{"compound": "Nb2O2(Se2O5)(SeO3)2(011) slab", "space_group": "Pc", "method": "r2SCAN+rVV10", "surface energy [J/m2]": 0.63}
{"compound": "Sc5GeTe5(001) slab", "space_group": "C2/m", "method": "r2SCAN+rVV10", "surface energy [J/m2]": 0.68}
{"compound": "Sr2TmTaO6", "space_group": "P21/c", "system": "(111) surface", "method": "r2SCAN", "surface energy [J/m2]": 1.33}
{"compound": "LaMn2Ge2(001) slab", "space_group": "I4/mmm", "method": "r2SCAN", "surface energy [J/m2]": 1.20}
{"compound": "V6O11", "space_group": "P-1", "system": "(103) surface", "method": "r2SCAN+rVV10", "surface energy [J/m2]": 1.16}
{"compound": "Ti4GeC3 MAX phase(10-12) slab", "method": "r2SCAN", "surface energy [J/m2]": 2.37}
{"compound": "AgCu2SbS4", "space_group": "I-42m", "system": "(110) surface", "method": "r2SCAN+rVV10", "surface energy [J/m2]": 0.50}
{"compound": "AlB2-type ScB2", "space_group": "P6/mmm", "system": "(0001) surface", "method": "r2SCAN", "surface energy [J/m2]": 3.44}
{"compound": "Zr2TlN MAX phase(0001) slab", "method": "r2SCAN", "surface energy [J/m2]": 1.71}
{"compound": "Li2ZnSnS4(010) slab", "space_group": "Pc", "method": "r2SCAN", "surface energy [J/m2]": 0.36}
{"compound": "Cd2SnSe4(001) slab", "space_group": "I-4", "method": "r2SCAN+rVV10", "surface energy [J/m2]": 0.54}
{"compound": "Nb2Ni3Se8(110) slab", "space_group": "Pbam", "system": "without spin polarization", "method": "r2SCAN", "surface energy [J/m2]": 0.18}
{"compound": "Sr2PtN2", "space_group": "I4/mmm", "system": "(211) surface", "method": "r2SCAN", "surface energy [J/m2]": 0.81}
{"compound": "BaSn2(01-11) slab", "space_group": "P-3m1", "method": "r2SCAN", "surface energy [J/m2]": 0.48}
{"compound": "FeCo4Al3", "space_group": "Im-3m", "system": "(110) surface", "method": "r2SCAN", "surface energy [J/m2]": 2.37}
{"compound": "Ta3Ni7(11-3) slab", "space_group": "C2/m", "system": "without spin polarization", "method": "r2SCAN+rVV10", "surface energy [J/m2]": 2.68}
{"compound": "Y6C2O2N(131) slab", "space_group": "C2/m", "method": "r2SCAN", "surface energy [J/m2]": 1.07}
{"compound": "MgZr5Ru6(011) slab", "space_group": "Immm", "method": "r2SCAN", "surface energy [J/m2]": 2.35}
{"compound": "NaErTi2O6", "space_group": "Pmn21", "system": "(001) surface", "method": "r2SCAN", "surface energy [J/m2]": 1.28}
{"compound": "Sr5Al5Si(10-11) slab", "space_group": "P-6m2", "method": "r2SCAN", "surface energy [J/m2]": 0.75}
{"compound": "4H-SiC(10-10) slab", "space_group": "P63mc", "method": "r2SCAN", "surface energy [J/m2]": 3.17, "experiment": "SiC (hexagonal, P63mc): mean surface energy 3 J/m²"}
{"compound": "Sb8Te9", "space_group": "R-3m", "system": "(01-15) surface", "method": "r2SCAN", "remark": "perhaps lowered by a distortion", "surface energy [J/m2]": 0.26}
{"compound": "Mn2Fe3Al4(109) slab", "space_group": "I4/mmm", "method": "r2SCAN", "surface energy [J/m2]": 1.53}
{"compound": "ScZnAl2", "space_group": "P4/mmm", "system": "(212) surface", "method": "r2SCAN", "surface energy [J/m2]": 1.54}
{"compound": "Y2AlGe3", "space_group": "Pnma", "system": "(101) surface", "method": "r2SCAN", "surface energy [J/m2]": 0.87}
{"compound": "Mn7Pd9(111) slab", "space_group": "I4/mmm", "method": "r2SCAN", "surface energy [J/m2]": 1.62}
{"compound": "Hg2In2Te(0001) slab", "space_group": "R-3m", "method": "r2SCAN+rVV10", "surface energy [J/m2]": 0.58}
{"compound": "CrB-type ZrPd(110) slab", "method": "r2SCAN+rVV10", "surface energy [J/m2]": 2.09}
{"compound": "BaCd(321) slab", "space_group": "Pm-3m", "method": "r2SCAN+rVV10", "remark": "perhaps lowered by a distortion", "surface energy [J/m2]": 0.59}
{"compound": "SmMg2Ga4", "space_group": "Immm", "system": "(015) surface", "method": "r2SCAN", "surface energy [J/m2]": 0.93}
{"compound": "ZnBe2S3(33-1) slab", "space_group": "Cc", "method": "r2SCAN", "surface energy [J/m2]": 0.63}
{"compound": "RbAgHfSe3", "space_group": "P21/m", "system": "(210) surface", "method": "r2SCAN+rVV10", "surface energy [J/m2]": 0.50}